DFT results

Within HSE06, trigonal calcium tantalum oxide Ca5Ta4O15 (P-3c1) is found to have a calculated smallest direct gap of 4.94 eV, a ρ of 6.38 g cm⁻³ and an E_compound − E_competing phases of 61 meV per atom.
Within HSE06, PbTcO3 (I4/mcm) is found to have a calculated smallest direct gap of 2.59 eV.